First-principles data

DFT (r2SCAN) predicts that the Σ59 (553)[1-10] symmetric tilt grain boundary in fluorite CoSi2 (remark: may include another fault beside the boundary; a lower structure may exist; may depend on the cell's size) has a radius of the largest interstitial hole, to the nearest nucleus of 2.47 Å.

DFT (r2SCAN) gives the BCC W asymmetric tilt GB (Σ3, GB planes (11 11 -4)/(1 1 16), tilt axis [1-10]) a radius of the largest interstitial hole, to the nearest nucleus of 2.16 Å.

DFT (r2SCAN) gives the asymmetric 26.5° grain boundary (7 -12 4)/(-13 -6 2) (Σ19) in bcc Mo a radius of the largest interstitial hole, to the nearest nucleus of 2.12 Å.

DFT (r2SCAN) predicts that the (21-32) twin boundary of hexagonal close-packed Ti (remark: r2SCAN puts another bulk phase lower; may depend on the cell's size) has a radius of the largest interstitial hole, to the nearest nucleus of 2.07 Å.

DFT (r2SCAN) predicts that the Σ11 (77-1)/(-5-57)[1-10] asymmetric tilt grain boundary in diamond-cubic C (remark: a lower structure may exist) has a radius of the largest interstitial hole, to the nearest nucleus of 1.80 Å.

DFT (r2SCAN) predicts that the asymmetric 48.2° grain boundary (5 -7 1)/(-1 -1 1) (Σ15) in fcc Ir has a radius of the largest interstitial hole, to the nearest nucleus of 2.17 Å.

DFT (r2SCAN) gives the Σ17 (410)[001] symmetric tilt GB of CsCl-type NiAl a radius of the largest interstitial hole, to the nearest nucleus of 2.19 Å.